With HSE06, we obtain for a neutral In antisite on the As site in Ta4InC2As [#187] (32-atom cell, from the pure elements) (remark: doubtful: it includes the strain energy of another functional's geometry) a formation energy E_f of 2.2 eV.

Calculations on a neutral N interstitial in Ti3Al [P63/mmc] (24-atom cell, Al-rich) with PET-OMat-S (machine-learned potential) yield a formation energy E_f of -3.9 eV.

With r2SCAN, we obtain for the neutral Cu vacancy in Pd2CuSn [#123] (32-atom cell, from the pure elements) a formation energy E_f of 0.4 eV.

With PET-OMAD-S (machine-learned potential), we obtain for the neutral Nb vacancy (site 4 of 5) in TaNb14Mo [#123] (32-atom cell, from the pure elements) a formation energy E_f of 2.5 eV.

With SevenNet-l3i5 (machine-learned potential), we obtain for the neutral Se vacancy (site 1 of 3) in La6CuSe5 [#12] (36-atom cell, from the pure elements) a formation energy E_f of 4.6 eV.

With optB88-vdW, we obtain for the neutral Cu vacancy (site 2 of 4) in AuCu7Sn8 [#164] (48-atom cell, from the pure elements) (remark: doubtful: it includes the strain energy of another functional's geometry) a formation energy E_f of 0.1 eV.

With PBEsol, we obtain for the neutral N vacancy in LaN2 [#139] (24-atom cell, La-rich) a formation energy E_f of -1.5 eV.

With r2SCAN, we obtain for the neutral Si vacancy in Pd8Si2S [#2] (33-atom cell, from the pure elements) a formation energy E_f of 2.7 eV.

Calculations on the neutral Si vacancy (site 1 of 5) in MoSi5C6 [#156] (48-atom cell, from the pure elements) with HSE06 (remark: doubtful: it includes the strain energy of another functional's geometry) yield a formation energy E_f of 7.5 eV.

Calculations on a neutral O interstitial in Na2YAgI6 [#146] (30-atom cell, from the pure elements) with PBEsol yield a formation energy E_f of -0.9 eV.

With LDA, we obtain for the neutral B vacancy (site 2 of 2) in InB4Sb5 [#8] (30-atom cell, from the pure elements) (remark: doubtful: it includes the strain energy of another functional's geometry) a formation energy E_f of 0.3 eV.

Calculations on the neutral Cr vacancy in CrSeBr [#156] (27-atom cell, from the pure elements) with PET-OMat-S (machine-learned potential) (remark: doubtful: it includes the strain energy of another functional's geometry) yield a formation energy E_f of 2.2 eV.